When double perovskite Ba2CdOsO6 is calculated with rev-vdW-DF2, the total magnetic moment per atom is 0.20 μB/atom.
We ran vdW-DF-cx on MnSnTa2O8 in C2/m, No. 12 ((010)-layered antiferromagnetic order) and found that its total magnetic moment per atom is 0.00 μB/atom.
We ran LDA on SnCu3Hf4O12 in Im-3, No. 204 and found that its total magnetic moment per atom is 0.15 μB/atom.
When YCrF7 in P21 is calculated with r2SCAN, the total magnetic moment per atom is 0.22 μB/atom.
We ran revPBE on MnAs in Pnma (remark: doubtful) and found that its total magnetic moment per atom is 1.68 μB/atom. As measured, MnAs (NiAs type, P63/mmc) has a saturation moment per atom of 1.7 μB (extrapolated to 0 K, magnetization).
We ran PBEsol on SrMn2BiO6 in I4mm (spins alternating (101) planes) and found that its total magnetic moment per atom is 0.10 μB/atom.
We ran PBE+U on CuNi5F12 in Cmmm, No. 65 and found that its total magnetic moment per atom is 0.06 μB/atom.
We ran PBEsol on FeB in Pnma and found that its total magnetic moment per atom is 0.55 μB/atom. As measured, it has a saturation moment per atom of 0.56 μB (FeB type, bulk magnetic measurements).
When Rh3Co7 in P3m1, No. 156 (biaxially strained by -2% in the (0001) plane) is calculated with PBEsol, the total magnetic moment per atom is 1.21 μB/atom.
When Co2CuAl2 in I4/mmm, No. 139 is calculated with LDA, the total magnetic moment per atom is 0.47 μB/atom.
We ran r2SCAN+rVV10 on CrHf4NbN6 in P-3m1, No. 164 (uniaxial strain ε = +2.4% along [0001]) and found that its total magnetic moment per atom is 0.19 μB/atom.
When LiPbCr2F9 in C2/c, No. 15 is calculated with PBE+U, the total magnetic moment per atom is 0.00 μB/atom.